Computed values

1. RbTaI6 (R-3m): SCAN electron effective mass 1.92 m_0
2. ordered Sc0.8Ga0.2N (No. 119): OFR2 (remark: doubtful) electron effective mass 0.92 m_0
3. KZnSbBr2Cl4 (No. 5): SCAN+rVV10 electron effective mass 1.21 m_0
4. Ba2LaTaO6 (No. 14), under +6.75% shear between [001] and [010]: r2SCAN meta-GGA (remark: doubtful) electron effective mass 0.82 m_0